DFT results

Formula	System	Theory	Lower bound on the Huang Rhys factor (electron capture at charge 0)
tetragonal ZrO2	cadmium replacing zirconium	r2SCAN with HSE06 band edges	57.5